First-principles data

Formula; Symmetry; System; Theory; Result
SiSb; No. 12; -; HSE06; calculated bandgap in the monolayer limit 1.89 eV
Co3Si4; C2/m; (20-1) surface, ending in Si over Si and Co; r²SCAN; direction-averaged surface stress (tensile positive) 2.1 N/m